## GaAlAs2Sb4 (Cm)
SevenNet-0 (machine-learned potential) results
V/N: 25.3 Å³ per atom

## CuAl3Sb2Te2 (P-4m2)
PET-OMAD-S (machine-learned potential) results
V/N: 28.0 Å³ per atom

## triclinic TlTeS (P1, No. 1)
N12 results
V/N: 31.6 Å³ per atom

## tetragonal CuNbAl$_{2}$ (P4/mmm, No. 123)
GGA-PBEsol results
V/N: 14.6 Å³ per atom

## tetragonal BaMg$_{2}$InGa (I4mm, No. 107)
r²SCAN+D3(BJ)-ATM results
V/N: 27.4 Å³ per atom

## LaGaSi (C2/m)
SG4 results
V/N: 21.2 Å³ per atom

## NaBiS2 (I41/amd)
r²SCAN results
V/N: 24.1 Å³ per atom

## Mg3Te2Se (Immm)
r²SCAN results
V/N: 24.4 Å³ per atom